DFT results

Formula; Symmetry; Theory; Remark; Result
molybdenum disilicide; I4/mmm, no. 139; PBEsol on rescaled r2SCAN geometries; not checked against measurements; bulk Sharvin conductance per unit area in the [100] direction at 300 K 0.118 ×10¹⁵ S/m²
gold; Fm-3m, no. 225; RPBE on rescaled r2SCAN geometries; not checked against measurements; bulk Sharvin conductance per unit area in the [1-10] direction at 300 K 0.873 ×10¹⁵ S/m²